Simulation summary

Within rev-vdW-DF2, gaseous Mn(C14H23)2 (C14H23 has SMILES CC(C)c1cc(C(C)C)c(C(C)C)[cH-]1) (of the crystal in space group P-1, Z = 1 (primitive cell)) is found to have a lowest harmonic wavenumber of 23 cm^-1.
Within rev-vdW-DF2, gaseous Ti(C6H10NO2)2(OtBu)2 (C6H10NO2 has SMILES CC([O-])=CC(=O)N(C)C) (from the crystal with space group C2/c, Z = 2 per primitive cell) is found to have a lowest harmonic wavenumber of 17 cm^-1.